{"compound": "the gas-phase reaction BiH2(iBu) → BiH2 + iBu", "method": "PBE0-D3(BJ)", "R(Bi-C_LG) in the reactant, LG = leaving group [Å]": 2.279, "total Mayer-Wiberg bond order to the leaving ligand": 0.94, "relaxed force constant of the bond that breaks [N/m]": 163, "q_Bader(LG), reactant (LG = leaving group) [e]": -0.25, "De to unrelaxed fragments [kJ/mol]": 239}
{"compound": "Cl-terminated Si0.5Ge0.5(100)-(2×1) (one Cl per dimer atom) after adsorption of 3.3 O atoms/nm²", "system": "1.23 nm² cell", "method": "r²SCAN+rVV10", "remark": "a rebuilt layer, which a real surface needn't reach; one random arrangement of the alloy", "mean atoms-in-molecules (AIM) charge by Bader partitioning for added O with Si coordination number 2 [e]": -1.68, "average O-Si distance for added O with 2 bonded Si neighbors [Å]": 1.632}
{"compound": "hexagonal AlV2C", "space_group": "P6_3/mmc, #194", "system": "Si diffusing by the vacancy mechanism, on Al's site, paired with a vacancy of Al", "method": "optB86b-vdW on r²SCAN geometries", "remark": "the same calculation in r2SCAN missed its lab check; diffusion in real samples may be far faster", "diffusion activation energy at the equilibrium vacancy concentration, bulk Al reference [eV]": 3.48}
{"compound": "gas-phase dissociation AlF3(NHMe2) → AlF3 + HNMe2", "method": "CCSD(T)//ωB97X-D3(BJ)", "remark": "not checked against measurements", "BDE at 0 K [eV]": 1.94}
{"compound": "Al-substituted polar orthorhombic Hf0.5Zr0.5O2 with Al on 6.25% of cation sites and 1.56% of the O sites vacant to compensate it", "system": "(111) film at -1% biaxial strain, one quasi-random Hf15Zr15Al2O63 cell, single domain, axis 1 the long one and 3 along the polarization as counted from fluorite", "method": "LDA", "remark": "not checked against measurements", "C11 [GPa]": 388, "C22 [GPa]": 410, "C33 [GPa]": 406, "C23 [GPa]": 144, "C13 [GPa]": 133, "C12 [GPa]": 160}
{"compound": "amorphous indium gallium zinc oxide with an atomic ratio of In:Ga:Zn = 2:1:3", "system": "O atom (bonded to 2 In and 2 Zn; to 2 In and 1 Zn without the defect; 3.13 Å from the defect) at an O vacancy holding one H (charge +1; as H on metal; the missing O was bonded to 2 In and 2 Zn; nearest metals In at 1.9 Å, Zn at 1.9 Å, In at 2.4 Å, Zn at 2.4 Å and Zn at 3.7 Å)", "method": "LAK on r²SCAN geometries", "remark": "such values missed their lab check; a learned potential made the glass; the sign means little, as η is near 1", "C_Q (e²qQ/h) of ¹⁷O [MHz]": -3.10}
{"compound": "intermediate formed when MoO2F2 undergoes gas-phase ligand exchange with AlI3 to yield MoO2FI and AlFI2", "system": "singlet, with both the old and the new bonds", "method": "ωB97X-D3(BJ)", "r(Al–F) for the bond made in the reaction [Å]": 1.74, "Mayer bond order for the aluminum–fluorine bond established in the course of the reaction": 0.74}
{"compound": "an O vacancy near the interface of Al2O3 on As-terminated In0.5Ga0.5As(001)", "system": "3.6 Å into the amorphous Al2O3 from interface 1, the upper As-terminated (001) face of In0.5Ga0.5As against Al2O3, at a site bonded to 3 Al", "method": "r²SCAN", "remark": "one site in one model; shallow levels aren't counted", "stable charge state for EF from EV to EC in In0.5Ga0.5As [e]": 0.00}